Formula  Space group  System  observed  Functional  Remark  Formation energy per atom [eV per atom]
Sr₂NbTiO₆  P4/mmm, No. 123  -  -  PBE  -  -3.1
η2-AlCu  -  -  formation enthalpy = -9.8 kcal/mol (298 K)  MACE-MPA-0 (machine-learned potential)  -  -0.2
TiGeSi  C2/c, No. 15  -  -  PBE  -  -0.5
SnSi₂Ge₃  Imm2, No. 44  -  -  PBE  -  0.1
BiI₃  -  2D sheet  -  PBE  -  -0.6
PdNi₆AgIn₄  Pmm2, No. 25  -  -  PBE  -  0.0
TiSi2-type TiGe₂  -  -  -  SevenNet-0 (machine-learned potential)  -  -0.5
Ruddlesden-Popper Ba₂PbO₄  I4/mmm, No. 139  -  -  LDA  doubtful: it includes the strain energy of another functional's geometry  -2.4
WMo₃SeTe₇  Pm, No. 6  2D sheet, number of layers: 1  -  SevenNet-l3i5 (machine-learned potential)  doubtful: it includes the strain energy of another functional's geometry  -0.2
LiCuCl₂  P3m1, No. 156  -  -  PET-OMAD-S (machine-learned potential)  -  -1.1
Al₂Ni  P-3m1, No. 164  -  -  WC  doubtful: it includes the strain energy of another functional's geometry  -0.3
Y₂Sc₂InN₅  I4mm, No. 107  -  -  PBE  doubtful: it includes the strain energy of another functional's geometry  -1.5
SnSi7Ge3C5  Cm  -  -  LDA  -  0.4
rock salt AlN  -  -  AlN (hexagonal, P63mc): formation enthalpy = -318.6 kJ/mol  SCAN  doubtful: it includes the strain energy of another functional's geometry  -1.5
ZrTiTe₄  P2/m, No. 10  -  -  PET-OMat-S (machine-learned potential)  doubtful: it includes the strain energy of another functional's geometry  -0.8
TaWMo₂Si₈  Cmm2, No. 35  -  -  PET-OMat-S (machine-learned potential)  -  -0.4